{"formula": "CrCuPt6", "sg": "Fm-3m, #225", "case": "pressure: 4 GPa", "xc": "PET-OMat-S (machine-learned potential)", "average volume per atom [A^3/atom]": 14.5}